First-principles data

formula & case & method & remark & migration energy (E$_{m}$) parallel to [0 0 1] [eV] & upper bound on the 3D migration barrier [eV] \\
\hline
zircon-type ZrSiO$_{4}$ & hafnium hopping between interstitial positions, charge state +2 & r²SCAN & In r2SCAN a form with the displaced host atom further from the guest, or the host further rearranged, lies up to 0.1 eV below the lowest compact form & 0.51 & 2.07 \\